Simulation summary

β-Si3N4(0001) with 6.0 F and 6.0 NH per nm², ligand transfer F* + SOCl2 → Cl* + SOFCl, which hands Cl to a top Si atom (originally bonded to 3 N and 1 F), 1.50 nm² cell by ωB97M-V//r2SCAN+rVV10 (remark: not checked against measurements) => adsorption energy before reaction (negative if bound) -0.51 eV, ΔE (separated reactants → separated products) 0.45 eV, energy of the adsorbed product state with respect to the separated reactants 0.14 eV, reaction energy of the product desorption step 0.31 eV
a single Zr adatom on monolayer 1T-SnS2 by GGA-PBEsol (remark: the same calculation in r2SCAN+rVV10 missed its lab check on metal adatoms) => ΔE$_{ads}$ from the free atom (negative = exothermic) -7.253 eV